| Crystal | System | Functional | Remark | Result |
|---|---|---|---|---|
| CH2CHCH* → CHCHCH* + H* on Ir(100) | - | harmonic transition-state theory on RPBE//rev-vdW-DF2 | - | log10 of the rate constant of the forward reaction in s⁻¹ at 200 °C 12.6; log10 of the rate constant of the forward reaction in s⁻¹ at 300 °C 12.7; log10 of the rate constant of the forward reaction in s⁻¹ at 400 °C 12.8; log10 of the backward rate constant in site⁻¹ s⁻¹ at 300 °C and unit coverages 7.3 |
| N2H4(ads) → NH2NH(ads) + H(ads) on Rh(211) at a Cl precoverage of 5.6 nm⁻² | supercell area of 1.07 nm² | harmonic transition-state theory on rev-vdW-DF2 | this method missed its lab check on clean surfaces' barriers; the layer rearranges into a higher form than its reference, and a lower one may exist | log10 of the rate constant of the forward reaction in s⁻¹ at 200 °C 4.2; log10 of the rate constant of the forward reaction in s⁻¹ at 300 °C 5.8; log10 of the rate constant of the forward reaction in s⁻¹ at 400 °C 6.9; log10 of the backward rate constant in site⁻¹ s⁻¹ at 300 °C and unit coverages 6.3 |
| the reaction HCHO* → CH2* + O* on Ru(0001) precovered with 2.5 acac per nm² | 1.59 nm² cell, acac: acetylacetonate | harmonic transition-state theory on r2SCAN+rVV10//rev-vdW-DF2 | the same calculation in rev-vdW-DF2 missed its lab check on clean surfaces' barriers; the barrier may be too high, as the path starts above the reactants' lowest state | log10 of the rate constant of the forward reaction in s⁻¹ at 200 °C 3.7; log10 of the rate constant of the forward reaction in s⁻¹ at 300 °C 5.4; log10 of the rate constant of the forward reaction in s⁻¹ at 400 °C 6.6; log10 of the backward rate constant in site⁻¹ s⁻¹ at 300 °C and unit coverages -5.1 |
| reaction Mo(N(CH3)2)4* + O* → Mo(CH3NCH2)(N(CH3)2)3* + OH* on Mo(321) precovered with 10.8 O per nm² | supercell area of 1.67 nm² | harmonic transition-state theory on r2SCAN+rVV10//rev-vdW-DF2 | the same calculation in rev-vdW-DF2 missed its lab check on clean surfaces' barriers; the layer rearranges into a higher form than its reference, and a lower one may exist; may be too fast, as any rise to the separated fragments isn't counted | log10 of the forward rate constant in s⁻¹ at 200 °C, per site at unit coverages 0.9; log10 of the forward rate constant in s⁻¹ at 300 °C, per site at unit coverages 3.0; log10 of the forward rate constant in s⁻¹ at 400 °C, per site at unit coverages 4.5 |